Calculated properties

InAl3N2As2 (P-4m2) by PET-OMAD-S (machine-learned potential) → volume 16.5 Å³ per atom